Within optB86b-vdW on r2SCAN geometries, Co migration by the vacancy mechanism in Mo3Si [Pm-3n] (on Mo's site, paired with a vacancy of Mo) is found to have a m_Co, lowest-energy state of 0 Bohr magnetons.